First-principles data

Cd₃I₅ (P3̄m1, trigonal)
functional: r2SCAN meta-GGA
ion-clamped dielectric constant (r²SCAN): 4.91

Al₂GeSiAs₂O₁₂ (Cmm2, orthorhombic)
functional: r2SCAN meta-GGA
ion-clamped dielectric constant (r²SCAN): 3.71

vimsite (calcium metaborate dihydrate)
functional: r2SCAN meta-GGA
ion-clamped dielectric constant (r²SCAN): 2.62

Ag₄PbMg₂SnS₈ (P4̄, tetragonal)
functional: r2SCAN meta-GGA
ion-clamped dielectric constant (r²SCAN): 7.49

TiGe₂O₆ (P4₂/mnm, tetragonal)
functional: r2SCAN meta-GGA
ion-clamped dielectric constant (r²SCAN): 4.98

phenakite-type dilithium molybdate
functional: r2SCAN meta-GGA
ion-clamped dielectric constant (r²SCAN): 2.73

La₂MgSiO₆ (R3̄, rhombohedral)
functional: r2SCAN meta-GGA
ion-clamped dielectric constant (r²SCAN): 4.36

BaSrCaH2S2 (I4mm)
functional: r2SCAN meta-GGA
ion-clamped dielectric constant (r²SCAN): 4.15

BiAlWO₆ (P3, trigonal)
functional: r2SCAN meta-GGA
ion-clamped dielectric constant (r²SCAN): 4.99

Cs₃Bi₇O₉Te₃ (P6₃cm, hexagonal)
functional: r2SCAN meta-GGA
ion-clamped dielectric constant (r²SCAN): 4.22

LuAcSe₃ (Pnma, orthorhombic)
functional: r2SCAN meta-GGA
ion-clamped dielectric constant (r²SCAN): 6.74

ζ-niobium(V) oxide
functional: r2SCAN meta-GGA
ion-clamped dielectric constant (r²SCAN): 5.74